Calculations on Mo4W2NbHf (space group P4/mmm, No. 123) with r2SCAN yield a mean atomic volume of 16 A^3/atom.